Q: What does LAK on r2SCAN geometries give for Mg-doped InAlP₂ (P-4m2, 1.4×10²¹ cm⁻³, 12.5% of In sites substituted) (ordered alloy, periodic array of neutral dopants, at the undoped r2SCAN lattice, no spin-orbit coupling) (remark: not checked against measurements)?
A: The dopant scattering strength for holes 0.21 eV from the band edge at scattering vector 0.78 Å⁻¹, as rms matrix element times cell volume is 35 eV Å³.

Q: What does LAK on r2SCAN geometries give for bulk AlP (F-43m) in which 3.12% of the aluminum sites are occupied by beryllium (impurity density 7.6×10²⁰ cm⁻³) (periodic array of neutral dopants, at the undoped r2SCAN lattice, no spin-orbit coupling) (remark: not checked against measurements)?
A: The dopant scattering strength for holes 0.15 eV from the band edge at scattering vector 0.57 Å⁻¹, as rms matrix element times cell volume is 32 eV Å³.

Q: What does LAK on r2SCAN geometries give for GaP (F-43m) with Si on 6.25% of the P sites (1.5×10²¹ cm⁻³) (periodic array of neutral dopants, at the undoped r2SCAN lattice, no spin-orbit coupling) (remark: not checked against measurements)?
A: The dopant scattering strength for holes 0.29 eV from the band edge at scattering vector 0.81 Å⁻¹, as rms matrix element times cell volume is 130 eV Å³.

Task: estimate the TASK on r2SCAN+rVV10 geometries result for niobium-doped 2H-MoS₂ (P63/mmc) at a doping level of 5.8×10²⁰ atoms/cm³ (3.12% Mo-site substitution) (bulk layered crystal, periodic array of neutral dopants, at the undoped r2SCAN+rVV10 lattice, no spin-orbit coupling) (remark: not checked against measurements).
Answer: dopant scattering strength for holes 0.48 eV from the band edge at scattering vector 0.57 Å⁻¹, as rms matrix element times cell volume 92 eV Å³

Task: estimate the TASK on r2SCAN geometries result for hexagonal SiC (4H, P6₃mc) containing 3.8×10²⁰ Al atoms/cm³ in place of 0.781% of the C atoms (periodic array of neutral dopants, site beside 4 Si (quasi-cubic), at the undoped r2SCAN lattice, site symmetry 3m, no spin-orbit coupling) (remark: not checked against measurements; another form is close in energy, and other methods may prefer it).
Answer: dopant scattering strength for holes 0.06 eV from the band edge at scattering vector 0.31 Å⁻¹, as rms matrix element times cell volume 73 eV Å³